{"compound": "MnFe₂Pt₂Ni", "space_group": "P4/mmm", "method": "SevenNet-0 (machine-learned potential)", "remark": "not the ground state", "elastic constant C44 [GPa]": 58.26, "Poisson's ratio (Hill average)": 0.396, "longitudinal speed of sound in a polycrystal [km/s]": 5.309, "transverse speed of sound in a polycrystal [km/s]": 2.203, "elastic Debye temperature [K]": 320.8}
{"compound": "Rb₅CuBi₂", "space_group": "R3̄m", "method": "r2SCAN", "elastic constant C44 [GPa]": 1.65, "Poisson's ratio (Hill average)": 0.353, "longitudinal speed of sound in a polycrystal [km/s]": 2.110, "transverse speed of sound in a polycrystal [km/s]": 1.004, "elastic Debye temperature [K]": 96.74}
{"compound": "Ti₄CP₂N", "space_group": "P3̄m1", "method": "PET-OMAD-S (machine-learned potential)", "elastic constant C44 [GPa]": 186.5, "Poisson's ratio (Hill average)": 0.230, "longitudinal speed of sound in a polycrystal [km/s]": 8.671, "transverse speed of sound in a polycrystal [km/s]": 5.136, "elastic Debye temperature [K]": 739.7}
{"compound": "Au₃Ag₃Al₂", "space_group": "P6̄2m", "method": "PET-OMat-S (machine-learned potential)", "elastic constant C44 [GPa]": 35.26, "Poisson's ratio (Hill average)": 0.371, "longitudinal speed of sound in a polycrystal [km/s]": 3.587, "transverse speed of sound in a polycrystal [km/s]": 1.625, "elastic Debye temperature [K]": 210.8}
{"compound": "Cd2SSe", "space_group": "I-42d", "method": "PBEsol", "elastic constant C44 [GPa]": 24.13, "Poisson's ratio (Hill average)": 0.369, "longitudinal speed of sound in a polycrystal [km/s]": 3.866, "transverse speed of sound in a polycrystal [km/s]": 1.762, "elastic Debye temperature [K]": 198.5}
{"compound": "Sr₃Ni", "space_group": "P6₃22", "method": "SevenNet-l3i5 (machine-learned potential)", "elastic constant C44 [GPa]": 7.54, "Poisson's ratio (Hill average)": 0.326, "longitudinal speed of sound in a polycrystal [km/s]": 2.866, "transverse speed of sound in a polycrystal [km/s]": 1.455, "elastic Debye temperature [K]": 140.2}
{"compound": "RuNiGe₄", "space_group": "I4/mcm", "method": "PET-OMat-S (machine-learned potential)", "elastic constant C44 [GPa]": 22.21, "Poisson's ratio (Hill average)": 0.335}
{"compound": "SrCa₂NSb", "space_group": "P4/mmm", "method": "PET-OMat-S (machine-learned potential)", "elastic constant C44 [GPa]": 40.04, "Poisson's ratio (Hill average)": 0.171, "longitudinal speed of sound in a polycrystal [km/s]": 5.245, "transverse speed of sound in a polycrystal [km/s]": 3.303, "elastic Debye temperature [K]": 370.4}